Computed values

Crystal; System; Method; Remark; Net Bader charge on the adsorbate [e]; Work function change on adsorption [eV]; Highest harmonic wavenumber of the adsorbate [cm-1]
Rh(Me-amd)(CO)2 adsorbed on Rh(111) precovered with 5.1 C2H5 per nm²; 1.57 nm² cell, Me-amd: N,N'-dimethylacetamidinate; rev-vdW-DF2; a ligand is bound by another atom than usual; -0.43; -0.52; 3049